When the metathesis reaction CoCl$_{2}$ + BH$_{3}$ → CoHCl + BH$_{2}$Cl in the gas phase is calculated with CCSD(T)//ωB97X-D3(BJ) (remark: not checked against measurements), the enthalpy of reaction at 298 K is 59.3 kJ mol⁻¹.
When the gas-phase silylation Ru(C2H5)Cp(CO)2 + SiH4 → Ru(SiH3)Cp(CO)2 + C2H6 is calculated with PW6B95-D3(BJ)//ωB97X-D3(BJ) (remark: not checked against measurements), the enthalpy of reaction at 298 K is -127.5 kJ mol⁻¹.
When the gas-phase reaction SiF3(NEt2) → SiHF3 + EtN=CHMe is calculated with ωB97M-V//PBE0-D3(BJ) (remark: not checked against measurements), the reaction enthalpy at 298 K is 150.0 kJ mol⁻¹, the reaction Gibbs free energy at 298 K and 1 bar is 100 kJ mol⁻¹, the reaction Gibbs free energy at 500 K and 1 bar is 63 kJ mol⁻¹ and the reaction Gibbs free energy at 700 K and 1 bar is 27 kJ mol⁻¹.
We ran optB88-vdW//PBE0-D3(BJ) on the gas-phase reaction CoI2 → CoI + I (remark: not checked against measurements; spin-orbit coupling is treated only roughly) and found that its reaction enthalpy at 298 K is 276.5 kJ mol⁻¹.
When the gas-phase reaction Pt(dmap)2 + H2O → Pt(OH)(dmap) + Hdmap (dmap: 1-dimethylamino-2-propoxo) is calculated with CCSD(T)//PBE0-D3(BJ) (remark: not checked against measurements), the reaction enthalpy at 298 K is 201.5 kJ mol⁻¹.
When the gas-phase ligand exchange RhCp(CO)2 + AlCl3 → RhCl(CO)2 + AlCpCl2 is calculated with PBE0-D3(BJ)//ωB97X-D3(BJ) (remark: not checked against measurements), the enthalpy of reaction at 298 K is 142.0 kJ mol⁻¹.
When the gas-phase reaction between MoOCl$_{3}$ and BH$_{3}$ yielding the addition product MoH(BH$_{2}$O)Cl$_{3}$ is calculated with CCSD(T)//ωB97X-D3(BJ) (ωB97X-V for some structures) (remark: not checked against measurements), the enthalpy of reaction at 298 K is -67.7 kJ mol⁻¹.
When the gas-phase reaction InMe2(OiPr) → InHMe2 + Me2CO is calculated with ωB97M-V//PBE0-D3(BJ) (remark: not checked against measurements), the reaction enthalpy at 298 K is 89.5 kJ mol⁻¹, the reaction Gibbs free energy at 298 K and 1 bar is 39 kJ mol⁻¹, the reaction Gibbs free energy at 500 K and 1 bar is 3 kJ mol⁻¹ and the reaction Gibbs free energy at 700 K and 1 bar is -33 kJ mol⁻¹.
We ran CCSD(T)//PBE0-D3(BJ) on the gas-phase reaction GaCl2(NHtBu) → GaCl2(NH2) + Me2C=CH2 (remark: not checked against measurements) and found that its reaction enthalpy at 298 K is 65.2 kJ mol⁻¹.
When the gas-phase reaction TeHF → Te + HF is calculated with PBE0-D3(BJ) (remark: not checked against measurements; spin-orbit coupling is treated only roughly), the reaction enthalpy at 298 K is 45.0 kJ mol⁻¹ and the entropy change of the reaction at 298 K and 1 bar is 95 J/(mol K).
We ran PBE0-D3(BJ) on the gas-phase reaction Rh(C5Me5)(cod) + H2 → RhH(cod) + C5Me5H (cod: 1,5-cyclooctadiene) (remark: not checked against measurements) and found that its reaction enthalpy at 298 K is 213.8 kJ mol⁻¹ and its entropy change of the reaction at 298 K and 1 bar is 82 J/(mol K).
When the gas-phase reaction Ir(hfac)(CO)2 → Ir(CF3)(CO)2 + CF3C(O)CHCO (hfac: hexafluoroacetylacetonate) is calculated with ωB97M-V//PBE0-D3(BJ) (remark: not checked against measurements), the reaction enthalpy at 298 K is 279.9 kJ mol⁻¹.